Calculated properties

crystal	space group	system	functional	remark	result
orthorhombic FeSc<sub>3</sub>C<sub>4</sub>	No. 71	-	DFT (r2SCAN)	-	rms displacement of Sc along the a axis at 298 K 0.060 Å; Sc rms displacement from equilibrium along b, ⟨u_b²⟩^(1/2), at 298 K 0.058 Å; Sc c-axis RMS displacement at 298 K 0.058 Å; rms displacement of Fe along the a axis at 298 K 0.065 Å; Fe rms displacement from equilibrium along b, ⟨u_b²⟩^(1/2), at 298 K 0.053 Å; Fe c-axis RMS displacement at 298 K 0.056 Å
tetragonal ordered ZnTe<sub>0.2</sub>Se<sub>0.8</sub>	No. 119	electrons	r²SCAN with spin–orbit coupling	-	maximum power factor per unit relaxation time (PF/τ) at room temperature 1.4 ×10¹⁰ W/(m K² s); maximum power factor per unit relaxation time (PF/τ) at 600 K 3.8 ×10¹⁰ W/(m K² s); maximum power factor per unit relaxation time (PF/τ) at 900 K 6.8 ×10¹⁰ W/(m K² s)
ZnCoTeO6	P-31c	at 300 K	r²SCAN+U	-	single-grain lattice thermal conductivity κ<sub>l</sub> (a axis, 100 nm grain) 5.0 W/(m·K); lattice thermal conductivity along the b axis within a single 100 nm grain 5.0 W/(m·K); c-axis κ<sub>ph</sub> within one 100 nm crystallite 3.0 W/(m·K)
monoclinic TlCuSeO<sub>5</sub>H	No. 11	-	DFT (r2SCAN)	-	energy above hull (E<sub>hull</sub>) 0.0 meV/atom; cohesive energy per atom 3.64 eV per atom; crystal density 5.75 g/cm^3; ΔE<sub>f</sub> with SOC -0.839 eV per atom
rhombohedral Lu<sub>4</sub>Ba<sub>3</sub>O<sub>9</sub>	No. 146	holes	r²SCAN with spin–orbit coupling	The holes are so heavy that they may hop rather than move in bands, which the calculation assumes	S at carrier concentration 1e+18 cm⁻³ and T = 300 K 714 μV/K; S at carrier concentration 1e+19 cm⁻³ and T = 300 K 517 μV/K; S at carrier concentration 1e+20 cm⁻³ and T = 300 K 324 μV/K; S at carrier concentration 1e+21 cm⁻³ and T = 300 K 150 μV/K
LaCrO3	Pnma	-	r²SCAN+U	-	mean on-site interatomic force constant (IFC) for La 179 N/m; mean on-site interatomic force constant (IFC) for Cr 370 N/m; mean on-site interatomic force constant (IFC) for O 186 N/m
cubic Cu<sub>3</sub>AsS<sub>4</sub>	No. 215	-	r²SCAN with spin–orbit coupling	The undoped crystal's own electrons and holes change the coefficient by 10 μV/K or more up to 10²¹ per cm³ at 300 K, up to 10²¹ at 600 K and up to 10²¹ at 900 K, and the second set's often at heavier doping and lower temperature too. Those values hang on the overlap, and on giving electrons and holes the same relaxation time. r2SCAN can close a real gap. HSE06 gives these bands no gap	intrinsic thermopower at room temperature 22 μV/K; intrinsic thermopower at 600 K 38 μV/K; intrinsic thermopower at 900 K 43 μV/K
tetragonal vanadium monotelluride (VTe)	No. 129	temperature: 600 K	r²SCAN+rVV10	-	a-axis phonon thermal conductivity κ<sub>ph</sub> 5.8 W/(m·K); b-direction phonon thermal conductivity k<sub>ph</sub> 5.8 W/(m·K); lattice part of the thermal conductivity along c 0.98 W/(m·K)
rhombohedral HgMgSeS	No. 160	-	r²SCAN with spin–orbit coupling	The undoped crystal's own electrons and holes change the coefficient by 10 μV/K or more up to 10¹⁸ per cm³ at 900 K, and the second set's often at heavier doping and lower temperature too. Those values hang on the gap, and on giving electrons and holes the same relaxation time. r2SCAN usually makes a gap too narrow. HSE06 gives these bands a gap of 1.12 eV	intrinsic carrier conc. (T = 600 K) 1.7e+16 per cm³; intrinsic carrier conc. (T = 900 K) 3.4e+17 per cm³
orthorhombic Sr<sub>2</sub>SiSe<sub>4</sub>	No. 40	-	r²SCAN+rVV10	-	mean on-site interatomic force constant (IFC) for Sr 68 N/m; mean on-site interatomic force constant (IFC) for Si 248 N/m; mean on-site interatomic force constant (IFC) for Se 113 N/m
trigonal ordered ZnSe<sub>0.8</sub>S<sub>0.2</sub>	No. 156	-	DFT (r2SCAN)	-	mean on-site interatomic force constant (IFC) for Zn 102 N/m; mean on-site interatomic force constant (IFC) for Se 142 N/m; mean on-site interatomic force constant (IFC) for S 130 N/m
orthorhombic Ni<sub>4</sub>YSi	No. 65	-	DFT (r2SCAN)	-	phonon cutoff energy 50 meV
orthorhombic SnScSe<sub>3</sub>	No. 36	electrons	HSE06 with spin–orbit coupling	-	S at carrier concentration 1e+18 cm⁻³ and T = 900 K 4 μV/K; S at carrier concentration 1e+19 cm⁻³ and T = 900 K 4 μV/K; S at carrier concentration 1e+20 cm⁻³ and T = 900 K 4 μV/K; S at carrier concentration 1e+21 cm⁻³ and T = 900 K 7 μV/K
rhombohedral InBiSe<sub>3</sub>	No. 160	temperature: 300 K	r²SCAN+rVV10	-	κ<sub>lat</sub> 0.97 W/(m·K); lattice thermal conductivity without isotope scattering 0.98 W/(m·K); lattice contribution to the thermal conductivity with 100 nm grains 0.79 W/(m·K); lattice thermal diffusivity (D<sub>lat</sub>) 0.66 mm²/s; volumetric heat capacity at constant volume 1.48 MJ/(m³ K); anharmonic phonon line width in % of frequency (heat-capacity-weighted average) 5.0
MgFeGeO4	Imma	-	r²SCAN+U	-	rms displacement of Mg along the a axis at 298 K 0.071 Å; Mg rms displacement from equilibrium along b, ⟨u_b²⟩^(1/2), at 298 K 0.066 Å; Mg c-axis RMS displacement at 298 K 0.071 Å; rms displacement of Fe along the a axis at 298 K 0.066 Å; Fe rms displacement from equilibrium along b, ⟨u_b²⟩^(1/2), at 298 K 0.068 Å; Fe c-axis RMS displacement at 298 K 0.065 Å
tetragonal ZnCd<sub>2</sub>MgTe<sub>4</sub>	No. 82	-	r²SCAN+rVV10 and r²SCAN	-	Raman shift Δν̃ of the most intense peak 57 1/cm; integrated intensity of the strongest Raman line as a percentage of the total 35; Raman scattering efficiency of the most intense mode 290 ×10⁻⁹ per cm per sr; summed Raman efficiency ΣS_i (all peaks) 830 ×10⁻⁹ per cm per sr; directionally averaged high-frequency permittivity 6.80
chalcopyrite silver aluminum telluride	-	temperature: 300 K	r²SCAN+rVV10	-	κ<sub>lat</sub> 1.5 W/(m·K); lattice thermal conductivity without isotope scattering 1.5 W/(m·K); lattice contribution to the thermal conductivity with 100 nm grains 0.95 W/(m·K); lattice thermal diffusivity (D<sub>lat</sub>) 1.2 mm²/s; volumetric heat capacity at constant volume 1.29 MJ/(m³ K); anharmonic phonon line width in % of frequency (heat-capacity-weighted average) 2.7
Sr6P3N	R-3	electrons	HSE06 with spin–orbit coupling	-	maximum power factor per unit relaxation time (PF/τ) at room temperature 2.0 ×10¹⁰ W/(m K² s); maximum power factor per unit relaxation time (PF/τ) at 600 K 5.5 ×10¹⁰ W/(m K² s); maximum power factor per unit relaxation time (PF/τ) at 900 K 9.7 ×10¹⁰ W/(m K² s)
monoclinic V<sub>4</sub>Sr<sub>4</sub>O<sub>11</sub>	No. 6	-	r²SCAN+U and HSE06	-	static dielectric constant 33
Ti3Pt4Bi2Sb2	I-42m	at 300 K	DFT (r2SCAN)	-	cubic-to-harmonic force ratio in percent at classical thermal displacements 16; percentage share of four-phonon interactions in the scattering of heat-conducting phonons 4; off-diagonal contribution to lattice thermal conductivity in percent 1
Cu6ZrWS8	F-43m	at 300 K	DFT (r2SCAN)	-	Λ<sub>median</sub> of heat-carrying phonons 55 nm; κ-weighted median phonon speed 2.2 km s⁻¹; τ<sub>median</sub> of heat-conducting phonons 19 ps
wurtzite-stannite MgCu<sub>2</sub>SiSe<sub>4</sub>	-	-	DFT (r2SCAN)	-	lattice dilation term of the bandgap temperature coefficient at room temperature -0.10 meV/K; ΔE<sub>g</sub> from zero-point lattice expansion -25 meV; band gap shift at room temperature due to zero-point and thermal lattice expansion -41 meV
Cr2SeS3	P3m1	-	r²SCAN+rVV10	may be too low, without LO-TO splitting	ω<sub>max</sub> 445 1/cm
triclinic FeGeF<sub>6</sub>	No. 2	-	r²SCAN+U	-	distance between the nearest germanium and fluorine atoms 1.79 Å; distance between the nearest iron and fluorine atoms 2.04 Å